formula	symmetry	functional	remark	mean atomic volume [A^3/atom]
Ca2F3Cl	R3m	SevenNet-0 (machine-learned potential)	-	17.3
ScV	R-3m, no. 166	DFT (PBE)	doubtful	18.1